Crystal & Space group & Case & Theory & Result \\
\hline
MgSb$_{2}$P$_{2}$O$_{10}$ & No. 1 & germanium at the phosphorus position (Ge$_\text{P}$) (site 1 of 2), 1 in 6 & PBEsol & calculated widest gap near the Fermi level 1.059 eV; calculated gap between filled and empty levels 0.164 eV \\
Fe$_{3}$Mn$_{2}$ & No. 12 & - & BEEF-vdW & magnetic moment 0.73 μB per atom \\